DFT results

We ran LDA on In₂PAs in P4̄m2 (under uniaxial strain of -1% in the [001] direction) (remark: without LO-TO splitting) and found that its top zone-centre optical mode is 307 cm^-1.
When Sb₂AlP₂As in P3m1 is calculated with PET-MAD-S 1.6 (machine-learned potential) (remark: without LO-TO splitting), the top zone-centre optical mode is 520 cm^-1.